Crystal; Space group; Case; Theory; Result
In6Al2P5Sb3; Pm; -; HSE06; "calculated widest gap near the Fermi level 0.251 eV; calculated gap between filled and empty levels 0.251 eV"
La2SnGe2; P4/mbm; substitutional Al impurity at the Sn site (Al_Sn), on 1 of 6 sublattice sites; r2SCAN; "lattice constant a 7.662 Å; lattice constant c 4.494 Å; mean distance from the doped site to its 4 nearest neighbours 2.976 Å; change in volume per atom -0.707 %"
Cs2GeF2Cl4(100); I4/mmm; film 14.0 angstroms in thickness; HSE06; electron affinity 2.96 eV
Li2S (lithium sulfide); Pnma; (010) surface, film 7.5 angstroms in thickness; r2SCAN; surface energy 0.57 J/m2
Au3Cu2; -; thin (001)-oriented layer, approximately 13 Å in thickness, {111}-oriented with respect to the parent tetragonal axes; LDA; work function 5.23 eV
In2HfO5; -; thin (001)-oriented layer, ca. 11 Å thick, in the ordered crystal's own setting, outermost In sites occupied by Sc; HSE06; calculated smallest direct gap 4.519 eV
RaB2PbO6; R-3, #148; Zn substituting for B, 1 in 8; DD-PBE0; "net spin moment of the cell 1 μB; largest spin moment on one atom 0.246 μB"
KGeNO(100); Pca21; film 14.4 angstroms in thickness; PET-OMat-S (machine-learned potential); surface energy 0.76 J/m2